- ZnSnO3 [R-3], on the lattice of ZnGeO3: PBE modulus of rigidity (Hill average) 63.67 GPa, E_VRH 177.6 GPa, elastic stiffness coefficient c11 411.2 GPa, elastic stiffness coefficient c12 281.9 GPa, elastic stiffness coefficient c13 218.8 GPa
- PtCo2NiSi8 [R3m]: PET-OMat-S (machine-learned potential) modulus of rigidity (Hill average) 47.38 GPa, E_VRH 128.2 GPa, elastic stiffness coefficient c11 214.3 GPa, elastic stiffness coefficient c12 108.8 GPa, elastic stiffness coefficient c13 112.9 GPa, elastic stiffness coefficient c33 212.1 GPa
- ScGa2AlN4 [P-42m]: PET-MAD-S 1.6 (machine-learned potential) modulus of rigidity (Hill average) 85.61 GPa, E_VRH 221.5 GPa, elastic stiffness coefficient c11 248.9 GPa, elastic stiffness coefficient c12 147.6 GPa, elastic stiffness coefficient c13 143.8 GPa, elastic stiffness coefficient c33 243.1 GPa
- FeCoPdCu [Pmmm]: SevenNet-l3i5 (machine-learned potential) (remark: doubtful: it relaxed to a cell whose proportions differ from the given one's by over 8%) modulus of rigidity (Hill average) 55.70 GPa, E_VRH 150.4 GPa, Poisson's ratio (Voigt–Reuss–Hill average) 0.350, longitudinal wave velocity of the polycrystalline aggregate 5.080 km/s, S-wave velocity of the polycrystalline material 2.443 km/s, elastic-constant Debye temperature T_D 350.8 K
- Ta2Mo3CN4 [P3m1]: PET-OMat-S (machine-learned potential) modulus of rigidity (Hill average) 185.6 GPa, E_VRH 471.6 GPa, elastic stiffness coefficient c11 585.4 GPa, elastic stiffness coefficient c12 205.4 GPa, elastic stiffness coefficient c13 202.0 GPa, elastic stiffness coefficient c33 697.7 GPa
- SnPtS4 [P3m1]: MACE-MPA-0+D3(BJ) (machine-learned potential) modulus of rigidity (Hill average) 22.75 GPa, E_VRH 59.87 GPa, elastic stiffness coefficient c11 153.1 GPa, elastic stiffness coefficient c12 56.46 GPa, elastic stiffness coefficient c13 20.90 GPa, elastic stiffness coefficient c33 57.14 GPa
- TiWSiGe [Pmm2]: PET-OMAD-S (machine-learned potential) modulus of rigidity (Hill average) 67.13 GPa, E_VRH 178.2 GPa, Poisson's ratio (Voigt–Reuss–Hill average) 0.327, longitudinal wave velocity of the polycrystalline aggregate 5.302 km/s, S-wave velocity of the polycrystalline material 2.687 km/s, elastic-constant Debye temperature T_D 364.9 K
- rocksalt CdTe, on the lattice of HgTe: PET-OMAD-S (machine-learned potential) modulus of rigidity (Hill average) 20.37 GPa, E_VRH 53.48 GPa, elastic stiffness coefficient c11 101.1 GPa, elastic stiffness coefficient c12 20.98 GPa, elastic stiffness coefficient c44 12.48 GPa, Poisson's ratio (Voigt–Reuss–Hill average) 0.313 [experiment: unstrained CdTe (F-43m): shear modulus = 14.2 GPa, Young's modulus = 35.9 GPa (ceramic, 298 K, hot pressed); unstrained CdTe (zincblende, F-43m): Poisson's ratio = 0.41]
- In3GaSe3S [P3m1]: PET-OMAD-S+D3(BJ) (machine-learned potential) modulus of rigidity (Hill average) 18.08 GPa, E_VRH 46.57 GPa, elastic stiffness coefficient c11 79.02 GPa, elastic stiffness coefficient c12 28.70 GPa, elastic stiffness coefficient c13 18.05 GPa, elastic stiffness coefficient c33 51.52 GPa
- CoCu2 [C2/m]: MACE-MPA-0 (machine-learned potential) modulus of rigidity (Hill average) 58.98 GPa, E_VRH 155.1 GPa
- SnSi [Pmma]: PBE modulus of rigidity (Hill average) 33.27 GPa, E_VRH 82.88 GPa
- InScN2 [P3m1]: PET-OMAD-S (machine-learned potential) modulus of rigidity (Hill average) 46.85 GPa, E_VRH 126.4 GPa, elastic stiffness coefficient c11 219.1 GPa, elastic stiffness coefficient c12 120.9 GPa, elastic stiffness coefficient c13 101.5 GPa, elastic stiffness coefficient c33 180.6 GPa